DFT results

Compound	System	Method	Remark	Calculated change in the band gap on doping (between the host-like band edges) [eV]
hexagonal GaN (P63mc) in which Bi substitutes for 1.39% of the N (dopant concentration 6.1×10²⁰ cm⁻³)	neutral dopants arranged periodically, fixed undoped r2SCAN cell, without spin-orbit interaction	TASK on r²SCAN geometries	the same calculation in HSE06 missed its lab check; other states lie between the host-like edges	0.099
AlP (space group F-43m) doped with 7.6×10²⁰ cm⁻³ Te occupying 3.12% of the P sublattice	neutral dopants arranged periodically, fixed undoped r2SCAN cell, without spin-orbit interaction	HSE06 on r²SCAN geometries	this method missed its lab check	-0.045
CdTe (space group F-43m) doped with 9.0×10²⁰ cm⁻³ N occupying 6.25% of the Te sublattice	periodically repeated neutral impurity, at the pure host's r2SCAN+rVV10 lattice constants, SOC not included	TASK on r²SCAN geometries	the same calculation in HSE06 missed its lab check	-0.399
P4̅m2 InAlP$_2$ with Ge at 6.8×10²⁰ cm⁻³ on 3.12% of P sites	ordered-alloy model without spin-orbit coupling, periodic arrangement of neutral dopant atoms, undoped bulk r2SCAN cell dimensions	LAK on r²SCAN geometries	not checked against measurements; other states lie between the host-like edges	-0.030
Sc-substituted InGaZnO$_4$ (R3m, 11.1% of the Zn sublattice, 1.4×10²¹ cm⁻³)	gallium and zinc occupying different crystal layers, neutral dopant superlattice, r2SCAN cell parameters of the undoped host, SOC excluded	DFT (r2SCAN)	the same calculation in HSE06 missed its lab check	0.179
S-doped AlAs (F-43m, 6.25% of As sites substituted, 1.4×10²¹ cm⁻³)	neutral dopants arranged periodically, fixed undoped r2SCAN cell, without spin-orbit interaction	TASK on r²SCAN geometries	the same calculation in HSE06 missed its lab check	-0.030
Si-substituted cubic SrTiO$_3$ (Pm-3m) ([Si] = 6.2×10²⁰ cm⁻³, 3.7% of Ti sites)	neutral dopants arranged periodically, fixed undoped r2SCAN cell, without spin-orbit interaction	TASK on r²SCAN geometries	the same calculation in HSE06 missed its lab check	-0.033
Ce-doped rutile GeO$_2$ (P42/mnm) with 2.08% of the Ge sites substituted (7.5×10²⁰ cm⁻³)	neutral dopant array, unrelaxed cell (undoped r2SCAN lattice), site symmetry mmm, SOC off	DFT (r2SCAN)	the same calculation in HSE06 missed its lab check; another form is close in energy, and other methods may prefer it	0.128